Computed values

orthorhombic Ba2Hf13O22 (Cmce) by PET-OMat-S (machine-learned potential) => lowest optical phonon at the zone centre (negative if imaginary) -47.35 cm⁻¹
rhombohedral Ga3AlAs3Sb (R3m) by PET-OMat-S+D3(BJ) (machine-learned potential) => lowest optical phonon at the zone centre (negative if imaginary) 39.91 cm⁻¹
tetragonal CdZn3O4 (P-4m2) by MACE-MPA-0 (machine-learned potential) => lowest optical phonon at the zone centre (negative if imaginary) 66.22 cm⁻¹
orthorhombic Hf2TaVGe2 (Immm) by GGA-PBEsol => lowest optical phonon at the zone centre (negative if imaginary) 96.45 cm⁻¹